First-principles data

amorphous InGaZnO_x (In/Ga/Zn molar ratio 3/1/2), In atom (with a share of the trapped electrons; neighbours O at 2.15, 2.15, 2.20 and 2.54 Å; nearest metal Ga at 2.84 Å; 1.81 Å from the defect) at an O vacancy (charge 0; the missing O was bonded to 2 In and 1 Ga; nearest metals Ga at 1.5 Å, In at 1.8 Å, In at 2.5 Å, Ga at 3.4 Å and Zn at 3.5 Å) by r²SCAN (remark: a learned potential made the glass) -> change in atomic-sphere s occupancy Δns (same atom, with the defect minus without) 0.10
gas-phase dissociation Ta(NEt2)3 → Ta(NEt2)2 + NEt2 by r²SCAN-D4//ωB97X-D3(BJ) (remark: not checked against measurements) -> bond strength (BDE, 0 K) 3.40 eV
loss of one H atom from adsorbed (CH3)3CNH to the surface, forming (CH3)3CN* and H*, on Si-terminated MoSi2(112) in the tetragonal phase by harmonic transition-state theory on r²SCAN+rVV10//rev-vdW-DF2 (remark: the same calculation in rev-vdW-DF2 missed its lab check on barriers) -> log10(k1/s⁻¹), forward step, T = 200 °C -1.6, log10(k1/s⁻¹), forward step, T = 300 °C 0.8, log10(k1/s⁻¹), forward step, T = 400 °C 2.6, log10 of the backward rate constant in site⁻¹ s⁻¹ at 300 °C and unit coverages -1.1
zinc oxide ZnO, N-for-O substitution, μ_tot(q = +1) = 2 μB, μ_tot(q = 0) = 1 μB by r²SCAN + one-dimensional multiphonon theory with HSE06 coupling (remark: one charge is never the lowest (negative U); one charge would lose its carrier to a band; from an extrapolated curve; other routes probably dominate; depends on where the coupling is taken; such values missed their lab check badly, and real capture can be far faster) -> electron capture cross section by direct multiphonon emission at room temperature for the defect in charge state +1 3.8e-22 cm²
indium phosphide InP, Fe-for-In substitution, charge state 0, 5 unpaired spins by PBEsol -> Fe self-force constant (same in all directions) 8.9 eV/Å²
amorphous InGaZnO4, O atom (bonded to 3 In and 1 Zn at 2.02 to 2.34 Å), defect-free, quenched sample 8 by r²SCAN (remark: such values missed their lab check; a learned potential made the glass) -> oxygen-17 quadrupolar coupling C_Q -1.91 MHz, electric field gradient asymmetry parameter 0.48
clean (11-20) surface of GaN, reaction Si (adatom) + Ga (top layer) → Si (top layer) + Ga (adatom) (an adatom's exchange into the top layer), cell cross-section 1.14 nm² parallel to the surface by RPBE//r²SCAN+rVV10 (remark: not checked against measurements) -> reaction energy (ΔE_rxn) -2.08 eV
the gas-phase dissociation CuCl(C2H4) → CuCl + C2H4 by r²SCAN-D4//ωB97X-D3(BJ) (remark: not checked against measurements) -> bond strength (BDE, 0 K) 2.04 eV